DFT results

Compound; Space group; Case; Theory; Result
HgZn34PtTe36; No. 25; -; DFT-r2SCAN; average volume per atom 28.7 Å³ per atom
KBa2PCl2; No. 186; -; r2SCAN+rVV10; "density 3.41 g cm⁻³; energy above the convex hull of competing phases 20 meV per atom; cohesive energy Ec 4.00 eV atom⁻¹"
Li3AlO3; No. 20; F atom occupying an O lattice site; the study of a defect in HSE06 (on r2SCAN's structures); impurity donor depth below the bottom of the conduction band with the HSE06 hybrid functional 0.78 eV
Sc6Nb2C7; No. 5; (101) facet; DFT-r2SCAN; electron work function 3.48 eV